First-principles data

1. diamond cubic Si [Fd-3m, cubic], aluminum on a lattice site paired with an interstitial iron atom, charge 0, spin 3/2, about Cs symmetry, nucleus: Si with 4 Si at 2.35 to 2.39 Å and 1 Fe at 2.80 Å, 2.8 Å from the atom with the most spin: PBEsol on HSE06 geometries (remark: the isotropic part lacks core polarization) isotropic ²⁹Si hyperfine parameter A_iso -5.82 MHz, ²⁹Si anisotropic HFCC A_aniso (A∥ = A_iso + 2A_aniso) 0.61 MHz
2. polar orthorhombic (Pca21) ZrO2 with Sr on 3.12% of the cation sites and W on 3.12% of the cation sites, stress-free, one quasi-random Zr30SrWO64 cell: LDA (remark: not checked against measurements) mean electronic dielectric constant 5.54
3. O at the Σ3 (112)[1-10] symmetric tilt grain boundary (coherent twin) in bcc Mo, solute coverage 1.37 atoms/nm²: r2SCAN (remark: this method missed its lab check) strongest-binding-site segregation energy, relative to the most stable site in bulk Mo (negative if bound) -1.60 eV
4. symmetric tilt grain boundary in hcp Ti with tilt axis [1-210] and grain boundary plane (30-34): LDA + Landauer transport (remark: the same calculation in r2SCAN missed its lab check; its magnetic state is unsure) areal resistance 2.45 fΩ m², electron reflection coefficient R (mean) 61.8 %, ballistic Landauer conductance per unit area 0.2519 ×10¹⁵ S/m²
5. HfZrO4 [Pc], H migration by the interstitial mechanism, an ordered alloy, path: the lowest for long-range travel along one line, charge -1: r2SCAN (remark: a rival form or path lies close; not checked against measurements) minimum eigenvalue of ΔPij = Pij(saddle) − ⟨Pij(ground state)⟩, averaged over orientations, P being the elastic dipole tensor (positive for expansion) -14.0 eV, intermediate principal component of the activation elastic dipole, saddle point minus orientation-averaged ground state (positive if it expands the crystal) -2.3 eV, highest principal value of the activation elastic dipole tensor (saddle point minus orientation-averaged ground state, positive for expansion) 7.5 eV
6. initially bare Al(110), after adsorbing 8.9 Cl per nm², reaction Cl(g) → Cl(surface), 0.90 nm² cell: r2SCAN+rVV10 (remark: this method missed its lab check; a rebuilt layer, which a real surface needn't reach) average ΔE of reaction over the coverage range from zero to the present coverage -3.78 eV
7. Ga2O3 (amorphous), O atom (bonded to 2 Ga; to 3 Ga without the defect; 3.17 Å from the defect) at an O vacancy (charge 0; the missing O was bonded to 3 Ga; nearest metals Ga at 1.3 Å, Ga at 1.7 Å, Ga at 3.0 Å, Ga at 3.2 Å and Ga at 3.3 Å): r2SCAN (remark: not checked against measurements; a learned potential made the glass; includes a lasting rearrangement of the glass; with the core hole its sign may differ) initial-state O 1s core-level binding energy shift relative to the O average in the defect-free film 0.12 eV, initial-state oxygen 1s core-electron binding energy minus that of the same atom without the defect 0.13 eV
8. gas-phase dissociation ZnCp2 → ZnCp + Cp: ωB97M-V//ωB97X-D3(BJ) (remark: not checked against measurements) bond dissociation energy D_0 2.50 eV
9. non-crystalline In–Ga–Zn oxide with [In]:[Ga]:[Zn] = 1:1:4, Zn atom (bonded to 4 O; 3.64 Å from the defect) at an O vacancy holding one H (charge -1; as H on metal; the missing O was bonded to 1 Ga and 2 Zn; nearest metals Ga at 1.9 Å, Zn at 2.0 Å, Zn at 2.5 Å, Zn at 3.5 Å and Zn at 3.6 Å): r2SCAN (remark: not checked against measurements; a learned potential made the glass; metals trap two of the electrons, and in HSE06 such forms are almost never as stable as charge +1; includes a lasting rearrangement of the glass; without the cell's charged background, about 0.2 eV higher per unit of positive charge; with the core hole its sign may differ) initial-state Zn 1s core-level binding energy shift relative to the Zn average in the defect-free film -0.30 eV, initial-state zinc 1s core-electron binding energy minus that of the same atom without the defect 0.10 eV
10. anatase TiO2 [I41/amd], F on O's site next to a vacancy of Ti, in its lowest form at each charge: r2SCAN (remark: not checked against measurements) lowest principal value of the elastic dipole tensor for q = -3, EF = E_VBM (positive = expansive) -3.6 eV, elastic dipole tensor, middle principal component, q = -3, EF at VBM, positive if the defect expands the lattice 11.2 eV, elastic dipole tensor, max. principal value (q = -3, EF at VBM, > 0 for expansion) 11.9 eV
11. 3C-SiC, aluminum incorporated on the carbon sublattice: r2SCAN (remark: this charge state isn't settled) Bader charge of the Al atom in charge state +2 1.87 e
12. gas-phase EI fragmentation ZrH2F + e⁻ → [ZrH2]⁺ + F + 2e⁻: ωB97M-V//ωB97X-D3(BJ) (remark: not checked against measurements) minimum energy thermochemically required for the reaction at 0 K 13.80 eV